Calculated properties

We ran DD-RSH-CAM on the silver interstitial in MgZnSe2 (space group P-4m2) (ordered phase of the alloy) and found that its Ag–Se nearest-neighbour bond length for charge +1 is 2.63 Å and its Ag–Se nearest-neighbour bond length for charge -1 is 2.50 Å.